First-principles data

1. Au<sub>2</sub>Ag<sub>3</sub>Sr in #129, (001) facet: r²SCAN+rVV10 work function Φ 3.08 eV
2. GaMg<sub>2</sub>AgSe<sub>4</sub> in #31: HSE06 calculated energy gap 2.55 eV
3. ZnNiF6 in R-3: DD-RSH-CAM with spin-orbit coupling calculated lowest direct band-to-band transition energy minus band gap in DD-RSH-CAM 0.09 eV
4. Sc<sub>5</sub>Zn<sub>6</sub>N<sub>9</sub> in #164, neutral V<sub>N</sub> defect: r2SCAN vacancy-induced change in total magnetic moment 1 Bohr magnetons